Task: estimate the PBE result for the (001) face of rutile ruthenium dioxide (t_film = 4.7 Å).
Answer: surface energy σ 2.0 J/m²

Q: What does PBE+D3(BJ) give for the (11-20) surface of HgZnBiBr [P3m1] (7.0 Å film) (remark: doubtful: it includes the strain energy of another functional's geometry)?
A: The surface energy σ is 0.2 J/m².

Q: What does vdW-DF-C09 give for the (001) surface of LiBeAs [P4/nmm] (12.1 Å film)?
A: The surface energy σ is 0.5 J/m².

Q: What does PET-OMat-S (machine-learned potential) give for the (110) face of TaZrC₂ [P4/mmm] (t_film = 9.2 Å)?
A: The surface energy σ is 1.3 J/m².

Q: What does MACE-MPA-0+D3(BJ) (machine-learned potential) give for the (100) surface of Li2GeO3 [Cmc21] (4.8 Å film)?
A: The surface energy σ is 0.9 J/m².

Q: What does MACE-MPA-0 (machine-learned potential) give for the (001) face of titanium dioxide(B) (t_film = 19.0 Å)?
A: The surface energy σ is 0.3 J/m².
Experimentally, TiO2 (rutile, P42/mnm) has a mean surface energy of 2.2 J/m² (calorimetry).

Task: estimate the MS2 result for the (010) surface of SnS [Pnma] (8.0 Å film) (remark: doubtful: it includes the strain energy of another functional's geometry).
Answer: surface energy σ 0.4 J/m²

Q: What does PBEsol give for the (001) face of Ni₃Pd₂ [Immm] (t_film = 6.6 Å)?
A: The surface energy σ is 1.9 J/m².

Q: What does LDA give for the (001) face of rocksalt scandium monosulfide (t_film = 7.7 Å) (remark: doubtful: it includes the strain energy of another functional's geometry)?
A: The surface energy σ is 0.7 J/m².

Task: estimate the PET-MAD-S 1.6 (machine-learned potential) result for the (100) face of orthorhombic iridium monosilicide (t_film = 11.1 Å).
Answer: surface energy σ 2.6 J/m²

Task: estimate the MACE-MPA-0 (machine-learned potential) result for the (0001) face of AlGaO₃ [R3̄] (t_film = 4.5 Å).
Answer: surface energy σ 1.1 J/m²

Task: estimate the LDA result for the (010) face of Sn₂MgO₃ [P2₁/m] (t_film = 4.0 Å) (remark: doubtful: it includes the strain energy of another functional's geometry).
Answer: surface energy σ 0.5 J/m²

Task: estimate the PET-MAD-S 1.6 (machine-learned potential) result for the (010) face of GaAlPAs [Pmc2₁] (t_film = 13.6 Å).
Answer: surface energy σ 0.7 J/m²

Q: What does r²SCAN give for the (110) face of CuSe (copper(II) selenide) [F4̄3m] (t_film = 9.6 Å)?
A: The surface energy σ is 0.5 J/m².

Q: What does LDA give for the (001) face of rocksalt magnesium oxide (t_film = 8.4 Å)?
A: The surface energy σ is 1.3 J/m².
In experiments on it, the surface energy is 1.15 J/m² ((001) face, extrapolated to 0 K).

Q: What does PBEsol give for the (112̄0) face of B₂NP [R3m] (t_film = 8.7 Å)?
A: The surface energy σ is 0.6 J/m².